Formula & System & Method & Remark & Result \\
\hline
Co(CH$_3$NC(CH$_3$)NCH$_2$) adspecies on the (110) surface of Co/Si-terminated CoSi$_2$ & - & rev-vdW-DF2 & - & q$_{Bader}$(ads) -1.30 e; ΔWF on adsorption, 1.21 nm² per adsorbate -1.20 eV; highest harmonic vibrational frequency of the adsorbate 3075 1/cm \\
Zn(C2H5)2F adsorbed on Ru(0001) & - & rev-vdW-DF2 & some starts fell apart, so it may be short-lived & q$_{Bader}$(ads) -0.45 e; ΔWF on adsorption, 1.02 nm² per adsorbate -1.03 eV; highest harmonic vibrational frequency of the adsorbate 2980 1/cm \\
SiHMe3 adsorbed on Si(110), with one H on each top Si atom & molecular adsorption, coverage 0.80 nm⁻² & r2SCAN+rVV10 & - & total Bader charge summed over the adsorbate atoms, net of nuclear charge -0.01 e; adsorption-induced vacuum level shift 0.14 eV \\
O$_2$/Co(0001), clean surface & molecular adsorption, coverage 1.19 nm⁻² & r2SCAN+rVV10 & a lower site may have been missed; at best metastable, as a reacted form is lower in r2SCAN+rVV10 & total Bader charge summed over the adsorbate atoms, net of nuclear charge -1.07 e; adsorbate-induced work-function shift, Δφ 0.34 eV; size of the Hirshfeld-partitioned spin moment on the adsorbed species 0.41 μB \\
H$_2$ on Ni/Si-terminated NiSi(111) in the presence of preadsorbed silicon (2.6 × 10¹⁴ atoms/cm²) & surface cell area 1.16 nm² & rev-vdW-DF2 & - & q$_{Bader}$(ads) -0.01 e; ΔWF on adsorption -0.01 eV; highest harmonic vibrational frequency of the adsorbate 4265 1/cm \\
ClF$_3$ on OH-terminated 4H-SiC(0001), all top-layer Si dangling bonds capped by OH & molecular adsorption, coverage 1.02 nm⁻² & r2SCAN+rVV10 & an idealized termination & total Bader charge summed over the adsorbate atoms, net of nuclear charge -0.09 e; adsorption-induced vacuum level shift 0.42 eV \\
CH$_2$ adsorbed on RhSi(011) (MnP type, b < a < c setting) with Si termination & - & rev-vdW-DF2 & - & q$_{Bader}$(ads) -0.82 e; ΔWF on adsorption, 1.58 nm² per adsorbate -0.03 eV; highest harmonic vibrational frequency of the adsorbate 3080 1/cm \\
surface-bound Mo(HBr)(NH)Br on (001)-oriented, Mo/N-terminated beta-phase Mo$_2$N & - & rev-vdW-DF2 & the program warned about an electronic state & q$_{Bader}$(ads) -0.57 e; ΔWF on adsorption, 1.08 nm² per adsorbate -0.73 eV; highest harmonic vibrational frequency of the adsorbate 3404 1/cm \\
OH on Si-terminated NbSi$_2$(10-12) & - & rev-vdW-DF2 & - & q$_{Bader}$(ads) -0.79 e; ΔWF on adsorption, 1.53 nm² per adsorbate -0.22 eV; highest harmonic vibrational frequency of the adsorbate 3602 1/cm \\
3-hexyne adsorbed on bare α-MoO3(010) & coverage 0.77 per nm², intact & r2SCAN+rVV10 & electrons probably enter the slab's conduction band, so it's sensitive to the cell and method; a bond of the surface opens & total Bader charge summed over the adsorbate atoms, net of nuclear charge 1.67 e; adsorption-induced vacuum level shift -1.18 eV \\
MeNCH2 adsorbed on α-cristobalite SiO2(101) with 4.9 single silanols per nm² & molecular adsorption, coverage 0.61 nm⁻² & r2SCAN+rVV10 & - & total Bader charge summed over the adsorbate atoms, net of nuclear charge 0.08 e; adsorption-induced vacuum level shift -0.27 eV \\
CH$_3$N(CH$_2$)CH$_2$C(CH$_3$)(O)O on Cu(111) & - & rev-vdW-DF2 & - & q$_{Bader}$(ads) -0.92 e; ΔWF on adsorption, 0.9 nm² per adsorbate -1.25 eV; highest harmonic vibrational frequency of the adsorbate 3105 1/cm \\
atomic N adsorbed on Mo/Si-terminated tetragonal MoSi2(110) & - & rev-vdW-DF2 & - & q$_{Bader}$(ads) -1.98 e; ΔWF on adsorption, 1.25 nm² per adsorbate 0.12 eV; highest harmonic vibrational frequency of the adsorbate 748 1/cm \\
amorphous Al$_2$O$_3$ with 7.2 F per nm², with adsorbed HBr & molecular adsorption, coverage 0.90 nm⁻² & r2SCAN+rVV10 & one small patch, and a learned potential made the glass; the surface is metastable, as it has a lower form; a bond of the surface opens & total Bader charge summed over the adsorbate atoms, net of nuclear charge 0.01 e; adsorption-induced vacuum level shift -0.04 eV \\
SiH(NMe2)3 adsorbed on bare W(110) & molecular adsorption, coverage 0.88 nm⁻² & r2SCAN+rVV10 & at best metastable, as a reacted form is lower in r2SCAN+rVV10 & total Bader charge summed over the adsorbate atoms, net of nuclear charge -0.52 e; adsorbate-induced work-function shift, Δφ -1.58 eV \\
cyclo[CH$_2$CHCHCHCHCH]* on Mo(111) & - & rev-vdW-DF2 & - & q$_{Bader}$(ads) -0.83 e; ΔWF on adsorption, 1.2 nm² per adsorbate -0.39 eV; highest harmonic vibrational frequency of the adsorbate 3027 1/cm \\